With linear response in r2SCAN, we obtain for ScZrN2 (No. 166) (spin-orbit: if heavy) a λ_e-ph of 0.54.
With r2SCAN+U, we obtain for CaNi2(O2)(PO4)2 (No. 12) a modulus of rigidity of 39 GPa and an elastic modulus of 99 GPa.
Calculations on Sr10Bi4O3 (No. 139) with r2SCAN+rVV10 yield a K_0 of 40 GPa.
With DFT-r2SCAN, we obtain for Zr2AsTe (No. 160) a modulus of rigidity of 54 GPa and an elastic modulus of 138 GPa.
Calculations on BaCdO2 (No. 62) with HSE06, on the structure from r2SCAN yield an electronic contribution to the relative permittivity at the HSE06 level of 4.31.
Calculations on HgCd2Se2S (No. 36) with r2SCAN+rVV10 yield a κ_L along the highest-κ direction at room temperature (r2SCAN, BTE) of 1.07 W/(m K).
With r2SCAN+rVV10, we obtain for ordered Mg0.5Cd0.5Se (No. 31) a calculated E_gap of 1.93 eV.
Calculations on CsCl-type LaCd with DFT-r2SCAN yield a crystallographic density D_x of 6.87 g/cm3, an energy above the lowest-energy combination of other phases of -30 meV per atom and an electronic DOS g(E_F) of 0.96 per eV per atom.